MACE-MPA-0+D3(BJ) (machine-learned potential) run on LiMgTlO3 (Imm2) finished: bulk modulus = 98 GPa
PET-OMat-S (machine-learned potential) run on Sn2Ge3 (R3m) finished: bulk modulus = 47 GPa